First-principles data

LaYNiS5 (space group Pmc21) by r²SCAN+rVV10 -> cell volume per atom 19.6 Å³/atom
In2VAsSe6 (space group P21/m) by r²SCAN+rVV10 -> calculated VBM–CBM gap 0.00 eV
V3Ni2Si (space group Fd-3m) by DFT (r2SCAN) -> modulus of elasticity in shear 110 GPa, Young modulus 279 GPa
HfAg3 (space group Pmmn) by DFT (r2SCAN) -> magnetic moment 0.00 μ_B/atom
KCN (space group P41) by DFT (r2SCAN) -> magnetic moment 0.00 μ_B/atom
CaSiAs2S6 (space group P1) by DFT (r2SCAN) -> cell volume per atom 28.8 Å³/atom
Ge2WN4 (space group P63/mmc), no spin by DFT (r2SCAN) -> cell volume per atom 11.5 Å³/atom
InSi2Sb (space group P21) by r²SCAN+rVV10 -> formation energy per atom -0.04 eV per atom
Ni2PtF6 (space group P42/mnm) by r²SCAN+U -> site magnetic moment (max.) 1.74 μB, J_s 0.00 T, energetic preference for ferromagnetism over the lowest-lying alternative ordering -33 meV per magnetic atom
Gd2TaO5 (space group P42/m) by DFT (r2SCAN) -> calculated VBM–CBM gap 1.36 eV
PtHfIrO6 (space group Pm) by DFT (r2SCAN) -> cell volume per atom 11.3 Å³/atom
NaAgXeO2 (space group P-1) by DFT (r2SCAN) -> formation energy per atom -0.63 eV per atom